[r2SCAN+D4] CsCaCO3F in No. 187, fixed CsSrCO3F cell: total (electronic + ionic) dielectric constant = 25
[DFT-PBEsol] Cd4Bi6O13 in No. 38, fixed Ca4Bi6O13 cell: total (electronic + ionic) dielectric constant = 28
[DFT-r2SCAN] Ca2H2O2ClBr in P3m1, on the lattice of Pb2H2O2ClBr: total (electronic + ionic) dielectric constant = 10
[DFT-r2SCAN] CdMg3SeTe3 in No. 160, at 2 GPa: total (electronic + ionic) dielectric constant = 8
[DFT-r2SCAN] CsHF in No. 12 (remark: doubtful): total (electronic + ionic) dielectric constant = 6
[DFT-r2SCAN] NbSbP2O10 in No. 99, +1.6% biaxial strain parallel to (001), zero out-of-plane strain: total (electronic + ionic) dielectric constant = 12
[DFT-PBEsol] AlGa5N6 in No. 146: total (electronic + ionic) dielectric constant = 10
[DFT-PBEsol] barium hexafluoroplumbate in No. 166: total (electronic + ionic) dielectric constant = 12
[DFT-PBEsol] NaAlAsH in P63mc, at 6 GPa: total (electronic + ionic) dielectric constant = 10
[DFT-r2SCAN] akimotoite (MgSiO3) in R-3, +1.5% uniaxial strain along [1-100]: total (electronic + ionic) dielectric constant = 9 [experiment: unstrained MgSiO3 (phase not stated): static permittivity = 6 (ceramic, at 1 MHz)]
[DFT-PBEsol] MgAg2SiTe4 in No. 82 (remark: doubtful): total (electronic + ionic) dielectric constant = 12
[DFT-r2SCAN] NaTlZnS2 in No. 12, fixed NaTlCdS2 cell: total (electronic + ionic) dielectric constant = 14